Calculations on rhombohedral Sc8CN3 [R-3m] with r2SCAN yield a magnetic moment of 0.0 μB per atom.
Calculations on the (011) surface of triclinic YLa3Si4O14 [P1] with r2SCAN yield an E_surf of 1.0 J/m^2.
With r2SCAN+rVV10, we obtain for Pb8Tb18CoI18 [P-3m1] (remark: 4f moments left out; the magnetic order is undecided) a maximum on-site magnetic moment of 0.82 Bohr magnetons, a magnetisation μ_0M of 0.00 T, an absolute value of the spin polarization at E_F of 0.00 % and a min(E_non-FM) − E_FM of -3 meV per magnetic atom.
Calculations on triclinic Bi2PbSr2Si3O12 [P-1] with HSE06 yield a computed VBM–CBM gap of 3.9 eV.
With r2SCAN, we obtain for rhombohedral Ti8Au3N6 [R3m] a magnetic moment of 0.0 μB per atom.
With r2SCAN, we obtain for trigonal Ru2BaO6 [P-31m] a maximum on-site magnetic moment of 1.38 Bohr magnetons, a magnetisation μ_0M of 0.00 T and a min(E_non-FM) − E_FM of -254 meV per magnetic atom.
Calculations on the (101) surface of triclinic La2CuO6 [P-1] with r2SCAN+U+rVV10 yield a valence band maximum below the vacuum level of 6.1 eV.
With r2SCAN+rVV10, we obtain for chalcopyrite copper gallium telluride a V/N of 27 Å³ per atom.
With PBEsol, we obtain for orthorhombic VCs3Te4 [Pnma] a weighted surface energy of the Wulff shape of 0.15 J/m^2, a relative area of the most exposed facet family in the Wulff construction of 34 %, a flatness of the equilibrium crystal habit of 1.07, an elongation of the equilibrium morphology of 1.08, a particle sphericity from the Wulff construction of 0.94 and an E_f of a 5 nm nanoparticle of -0.721 eV atom⁻¹.
Calculations on neutral V_Sn in triclinic Sn11Ni10K18O40 [P1] with r2SCAN+U yield a M_tot(with vacancy) − M_tot(pristine) of -2 Bohr magnetons.
With r2SCAN, we obtain for tetragonal CoYC2 [P4_1] a bulk modulus of 182 GPa.
With r2SCAN, we obtain for rhombohedral zirconium carbosulfide [R-3m] a shear modulus of 102 GPa and an E of 253 GPa.
Calculations on orthorhombic Ir2CaSi2 [Pnma] with r2SCAN yield a shear modulus of 35 GPa and an E of 97 GPa.
Calculations on monoclinic W8VNbTiCsSi22N44 [Pm] with r2SCAN yield a mass per unit volume of 4.82 g/cc and an atomisation energy per atom of 6.18 eV atom⁻¹.
With r2SCAN+U, we obtain for rhombohedral Co3Ca2O8 [R-3m] a formation energy per atom of -1.7 eV atom⁻¹.
With r2SCAN+rVV10, we obtain for Ca5P3 [P63/mcm] a V/N of 24 Å³ per atom.
Calculations on ScZrC [R-3m] with r2SCAN yield a formation energy per atom of -0.6 eV atom⁻¹.
Calculations on the (01-15) surface of rhombohedral V2B2C [R-3m] with r2SCAN yield an E_surf of 1.6 J/m^2.
With r2SCAN+rVV10, we obtain for orthorhombic Nb4Hf4CsSi8Sb4Te4 [Cmmm] a V/N of 22 Å³ per atom.
Calculations on monoclinic Ba3SiO6 [C2/c] with r2SCAN yield a V/N of 17 Å³ per atom.
With HSE06+D3, we obtain for monoclinic Rb2SeS4 [C2] a computed VBM–CBM gap of 2.3 eV.
Calculations on rhombohedral GeSbTe2I [R-3m] with r2SCAN yield a formation energy per atom of -0.2 eV atom⁻¹.
With PBEsol, we obtain for orthorhombic SnAlWTi5O [Pmn2_1] a mass per unit volume of 7.16 g/cc, a ΔE vs. competing phases of 111 meV atom⁻¹ and a DOS at the Fermi level of 0.94 per eV per atom.
Calculations on orthorhombic Ba3NTe [Cmcm] with r2SCAN (remark: the magnetic order is undecided) yield a magnetic moment of 0.2 μB per atom.
With r2SCAN, we obtain for tetragonal Zr2Ge2PS [P4/nmm] a shear modulus of 78 GPa and an E of 195 GPa.
Calculations on orthorhombic Ga5Ni4Co3 [Pmm2] with r2SCAN yield a formation energy per atom of -0.3 eV atom⁻¹.
Calculations on cubic Be3Ni9Si4 [Pm-3m] with r2SCAN yield a formation energy per atom of -0.5 eV atom⁻¹.
Calculations on tetragonal Al2Zr2BaO [P4/mmm] with r2SCAN yield a mass per unit volume of 4.83 g/cc, a ΔE vs. competing phases of 242 meV atom⁻¹, an atomisation energy per atom of 5.01 eV atom⁻¹ and a DOS at the Fermi level of 0.51 per eV per atom.
With HSE06, we obtain for trigonal ScCsS2 [P3_121] a computed VBM–CBM gap of 3.6 eV.
With a learned potential, on a structure that the potential relaxed and DFT didn't, we obtain for LiCa2CeSe2S2 [Pmmn] a volume after relaxation with a machine-learning interatomic potential instead of DFT of 24.29 Å³ per atom, a ΔE_f with both energy and relaxation from an ML potential instead of DFT of -2.186 eV atom⁻¹ and a ΔE_MLIP vs. competing phases (MLIP-relaxed, not DFT-relaxed) of 44 meV atom⁻¹.
Calculations on monoclinic IrBa4O7 [Pc] with r2SCAN yield a V/N of 17 Å³ per atom.
With r2SCAN, we obtain for the (001) surface of monoclinic TiSi39C40 [Pm] (remark: may be polar) an E_surf of 4.0 J/m^2.